DFT results

compound; space group; system; method; remark; result
GaB2N2P; I-4m2; -; PET-OMAD-S (machine-learned potential); -; formation energy -0.4 eV atom⁻¹
CsAuF6; R-3m; -0.5% biaxial strain in the (0001) plane; DFT (PBEsol); -; atomic volume 19 A^3/atom
CdHgS₂; I4̄2d; biaxial ε_∥ = +1.5%, (100) plane; DFT (PBEsol); -; lowest zone-center optical phonon frequency (negative if imaginary) 31.63 cm⁻¹
InAl₂N₃; I4̄m2; (001) biaxial strain, ε_∥ = +1%, ε_⊥ = 0; DFT (r2SCAN); -; "average nearest-neighbor distance 1.959 Å; shortest In–X distance (X in the first shell) 2.148 Å; longest center-to-vertex distance in the In coordination polyhedron 2.148 Å"
SnSiC; Imm2; at the lattice parameters of GeSiC; hybrid DFT (HSE06); -; lowest zone-center optical phonon frequency (negative if imaginary) 46.82 cm⁻¹
Ca2AsPS6; R3; -; RPA@r2SCAN; doubtful: it includes the strain energy of another functional's geometry; formation energy -1.2 eV atom⁻¹
Sc₅Co₄Pt; P4/mmm; -; r2SCAN+rVV10; -; formation energy -0.5 eV atom⁻¹
LaIrGe; P6₃/mmc; -; MACE-MPA-0 (machine-learned potential); -; formation energy -0.8 eV atom⁻¹
CsZnP; P6₃/mmc; -; hybrid DFT (HSE06); -; "unit-cell edge length a 4.130 Å; lattice parameter b 7.155 Å; c-axis length 11.67 Å; density 4.417 g/cm^3; average nearest-neighbor distance 2.845 Å; average bond length from P to its 3 closest atoms 2.385 Å"
RbK2LaBr6; R3; +1% biaxial strain in the (0001) plane; DFT (PBEsol); -; "lowest zone-center optical phonon frequency (negative if imaginary) 36.04 cm⁻¹; mean high-frequency relative permittivity 2.722; orientationally averaged refractive index in the long-wavelength limit 1.650; Δn (n_e − n_o) -0.005"
CaPbHf₂O₆; Imm2; (100) biaxial strain, ε_∥ = +3%, ε_⊥ = 0; DFT (r2SCAN); -; calculated band-gap energy 3.8 eV
Nb₃Ir; Pm3̄n; -; hybrid DFT (HSE06); -; formation energy -0.6 eV atom⁻¹